Computed values

Compound, Space group, System, Functional, Remark, Result
Cu2ZnSiS2Se2, Fmm2, external pressure of 2 GPa, DFT-r2SCAN, without LO-TO splitting, ω_max(Γ) 471 cm^-1
AlBN2, R3m, external pressure of 20 GPa, DFT-HSE06, -, theoretical electronic band gap 4.1 eV
Y4Te3SeS3, C2, -, DFT-HSE06, -, theoretical electronic band gap 2.2 eV
Mg2AuIn, Fm-3m, -, DFT-PBEsol, without LO-TO splitting, ω_max(Γ) 217 cm^-1
In3GaAlAs5, Cm, -, DFT-PBEsol, -, Debye temperature ΘD from the average sound velocity 274.2 K
VRuCoSi3, R3m, +1% biaxial strain in the (0001) plane, HISS, -, theoretical electronic band gap 0.0 eV
Sr3P2, P-3m1, -, DD-PBE0, -, theoretical electronic band gap 1.3 eV
NaRbO2, Imm2, -, DFT-HSE06, -, theoretical electronic band gap 3.3 eV
w-BN, P6_3mc, applied [11-20]–[1-100] shear of +2.25%, DFT-HSE06, -, lowest optical-branch frequency at the BZ center (negative for an imaginary mode) 486.6 cm^-1
In2Al3N5, R-3m, under uniaxial strain of +2% in the [11-20] direction, DFT-r2SCAN, -, c 37.59 Å; volumetric mass density 6.256 g/cc; average nearest-neighbor distance ⟨dNN⟩ 2.090 Å; d_min(In–first shell) 2.266 Å; longest In–neighbour distance in the first coordination sphere 2.291 Å; mean transverse strain ε_trans -0.423 %
V8N, Fm-3m, -, DFT-r2SCAN, -, theoretical electronic band gap 0.0 eV
alpha-GaTe, -, under uniaxial strain of +3% in the [010] direction, rVV10, -, strain-induced change in total energy 4.344 meV per atom; axial stress under uniaxial loading (tensile positive) 1.444 GPa